Compound  Functional  Remark  Result
zirconium diselenide (0001)/MgAl₂C₂(0001) heterointerface  r2SCAN+rVV10 with HSE06 band edges  -  VBM of ZrSe₂ relative to MgAl₂C₂ -0.494 eV; CBM of ZrSe₂ relative to MgAl₂C₂ -2.17 eV
tin monoxide (001)/hafnium triselenide (001) heterointerface  r2SCAN+rVV10 with HSE06 band edges  -  VBM of SnO relative to HfSe₃ 1.03 eV; CBM of SnO relative to HfSe₃ 0.449 eV
germanium selenide (001)/HfGeTe₄(010) heterointerface  r2SCAN+rVV10 with HSE06 band edges  -  VBM of GeSe relative to HfGeTe₄ -0.120 eV; CBM of GeSe relative to HfGeTe₄ 0.560 eV
Cc Cu2GeSe3(010) on Fd-3m Ge(110)  r2SCAN+rVV10 with HSE06 band edges  -  VBM of Cu₂GeSe₃ relative to Ge -0.274 eV; CBM of Cu₂GeSe₃ relative to Ge -0.461 eV
tin(IV) fluoride (001)/gallium arsenide (100) heterointerface  r2SCAN+rVV10 with HSE06 band edges  -  VBM of SnF₄ relative to GaAs -4.92 eV; CBM of SnF₄ relative to GaAs -0.683 eV
I-42m Cu2ZnGeS4(001) on R-3m B6O(01-12)  r2SCAN+rVV10 with HSE06 band edges  -  VBM of Cu₂ZnGeS₄ relative to B₆O 0.885 eV; CBM of Cu₂ZnGeS₄ relative to B₆O -0.257 eV
R-3m KLaS2(10-14) on Fm-3m GeTe(100)  r2SCAN+rVV10 with HSE06 band edges  -  VBM of KLaS₂ relative to GeTe -2.49 eV; CBM of KLaS₂ relative to GeTe 0.669 eV
CaZn₂As₂(0001)/dysprosium chloride (001) heterointerface  r2SCAN+rVV10 with HSE06 band edges  4f levels left out  VBM of CaZn₂As₂ relative to DyCl₃ 4.43 eV; CBM of CaZn₂As₂ relative to DyCl₃ 0.864 eV